According to SevenNet-l3i5 (machine-learned potential), a neutral vacant oxygen site (site 3 of 3) in NaLiTaNbO6 [C2, monoclinic] (supercell size: 30 atoms, reference: pure elements) has a ΔEf of 5.55 eV.

According to PBE+D3(BJ), a neutral Mo vacancy in TaMoSSe3 [P3m1] (24-atom cell, from the pure elements) has a ΔEf of 5.23 eV.

According to PET-OMAD-S (machine-learned potential), Ge2SSe [Pmc21] (remark: doubtful: it includes the strain energy of another functional's geometry) has an E_f of -0.26 eV atom⁻¹.

According to LDA, NaLiNb2O6 [R3, rhombohedral] has an average volume per atom of 11.0 A^3/atom.

According to PET-OMat-S (machine-learned potential), an antimony substitutional on tin in HfSnSi2O8 [I-4m2, tetragonal] (site fraction 1/4) has a substitution energy of 1.55 eV.

At the PBEsol level, a magnesium substitutional on aluminum in InAl3As4 [P-43m, cubic] (site fraction 1/12) (remark: doubtful: it includes the strain energy of another functional's geometry) shows a substitution energy of 0.65 eV.

At the PBE level, GeSi2C2Sn [P3m1, trigonal] shows a length of lattice vector a of 3.524 Å and a lattice parameter c of 8.816 Å.

According to r2SCAN, the (010) surface of InAl2AsSb2 [Cm] (4.4 Å film) has a mean nearest-neighbour (NN) spacing of 2.519 Å, a separation of the film's two opposite outermost atomic planes of 2.949 Å and a shortest interatomic distance of 2.389 Å.